Task: estimate the N12 result for Al<sub>Pt</sub> in rhombohedral CaPtF<sub>6</sub> (R-3) (1 out of 4) (remark: doubtful).
Answer: net spin magnetic moment per cell 0.074 μ_B and maximum local spin moment 0.028 μ_B

Task: estimate the r2SCAN+SOC result for the (10-10) hexagonal Sc<sub>2</sub>AuAl<sub>3</sub> surface (P6<sub>3</sub>/mmc) (4.6 Å thick film).
Answer: E<sub>vac</sub> − E<sub>F</sub> 3.64 eV

Task: estimate the DFT (PBEsol) result for Ta2PdAl3 (P63/mmc).
Answer: formation enthalpy -0.53 eV per atom

Task: estimate the HISS result for the (100) surface of Mn2Fe5Al (I4/mmm) (9.7 Å film) (remark: doubtful: it includes the strain energy of another functional's geometry).
Answer: specific surface energy 0.40 J/m2

Task: estimate the DFT (r2SCAN) result for the (101) tetragonal Ti<sub>2</sub>IrGe<sub>2</sub> surface (P4/mnc) (9.6 Å thick film).
Answer: density of states N(E) averaged over approximately E<sub>F</sub> ± 0.2 eV 0.576 states/eV per atom

Q: What does vdW-DF3-opt1 give for orthorhombic Rh<sub>5</sub>CuAl<sub>6</sub> (Immm)?
A: The density of states N(E) averaged over approximately E<sub>F</sub> ± 0.4 eV is 0.355 states/eV per atom.

Task: estimate the DFT (PBEsol) result for orthorhombic BaCaCdAs<sub>2</sub> (Cmc2<sub>1</sub>) (remark: without LO-TO splitting).
Answer: highest phonon wavenumber at q = 0 (without LO–TO splitting) 234 cm^-1

Task: estimate the DFT (PBEsol) result for the (001) tetragonal UMn<sub>4</sub>P<sub>2</sub> surface (P4<sub>2</sub>/mnm) (5.4 Å thick film) (remark: doubtful).
Answer: mean NN distance 2.331 Å, film thickness (nucleus to nucleus) 3.889 Å and shortest interatomic distance 2.222 Å

Q: What does hybrid DFT (HSE06) give for Rb<sub>Cs</sub> in tetragonal Cs<sub>2</sub>SbOF<sub>5</sub> (I4mm) (1 out of 8)?
A: The a-axis lattice constant is 6.375 Å, the lattice parameter c is 10.03 Å, the mean distance between the dopant and its 12 nearest neighbours is 3.308 Å and the atomic volume change ΔΩ/Ω<sub>0</sub> is -1.071 %.

Q: What does hybrid DFT (HSE06) give for In<sub>Al</sub> in L21 TiCu<sub>2</sub>Al (1 out of 8)?
A: The density of states N(E) averaged over approximately E<sub>F</sub> ± 0.4 eV is 0.309 states/eV per atom.

Task: estimate the r2SCAN+rVV10 result for P<sub>Te</sub> (site 2 of 4) in trigonal WMo<sub>2</sub>Se<sub>2</sub>Te<sub>4</sub> (P3m1) (1 out of 28).
Answer: energy of substitution 0.51 eV

Task: estimate the DFT (r2SCAN) result for monoclinic Hf<sub>3</sub>ZrNi<sub>4</sub>Ge<sub>4</sub> (Pm).
Answer: average volume per atom 15.2 A^3/atom